Computed values

With DFT (r2SCAN), we obtain for Pt₃Tl₂Se₂ (space group R3̄m) a K_0 of 34 GPa.